Computed values

We ran transition-state theory on rev-vdW-DF2//r2SCAN+rVV10 on the reaction Ni(CO)4 → Ni(CO)3* + CO* (dissociative adsorption) on clean (110) surface of Ta (lateral cell area of 1.23 nm²) (remark: r2SCAN+rVV10 missed its lab check on barriers) and found that its log10 of the rate constant in s⁻¹ from the adsorbed state at 100 °C is 6.4, its log10 of the rate constant in s⁻¹ from the adsorbed state at 200 °C is 7.8, its log10 of the rate constant in s⁻¹ from the adsorbed state at 300 °C is 8.7 and its log10 of the rate constant in s⁻¹ from the adsorbed state at 400 °C is 9.3.
We ran LAK on r2SCAN geometries on an O atom (bonded to 1 Ga and 2 Zn; 3.18 Å from the defect) at an O vacancy holding two H (charge +2; as one H on metal and a hydroxyl; the missing O was bonded to 4 Zn; nearest metals Zn at 1.9 Å, Zn at 1.9 Å, Zn at 2.3 Å, Zn at 2.9 Å and Zn at 3.1 Å) in amorphous gallium zinc oxide with an atomic Ga:Zn ratio of 1:5 (remark: such values missed their lab check; a learned potential made the glass) and found that its C_Q(¹⁷O) is 4.23 MHz.
We ran DD-PBE0 on HSE06 geometries on a defect pair of an Al-on-Hf substitution and a W-on-Hf substitution (AlHf–WHf) in monoclinic HfO2 (charge -1, spin 1, about C1 symmetry, nucleus: Hf with 7 O at 2.02 to 2.32 Å, 3.35 Å from the atom with the most spin) (remark: hardly checked against measurements for such a metal; the isotropic part lacks core polarization) and found that its A_iso(¹⁷⁷Hf) is 6.01 MHz and its ¹⁷⁷Hf anisotropic hyperfine parameter b (A∥ = a + 2b) is -0.17 MHz.
We ran r2SCAN ΔSCF on r2SCAN+rVV10 geometries on an O atom (bonded to C and Si; accepting an H bond from O) of intact adsorbed SiPh(OMe)3 on non-crystalline Al2O3 carrying 7.2 OH per nm² of surface (areal coverage of 0.45 per square nanometer) (remark: not checked against measurements; one small patch, and a learned potential made the glass; the surface is metastable, as it has a lower form) and found that its core-level O 1s binding-energy shift (relative to O bonded to C and Si in gaseous SiPh(OMe)3) is 0.42 eV, its initial-state part of the O 1s shift (relative to O bonded to C and Si in gaseous SiPh(OMe)3) is 1.32 eV and its final-state (screening) part of the O 1s shift (relative to O bonded to C and Si in gaseous SiPh(OMe)3) is -0.90 eV.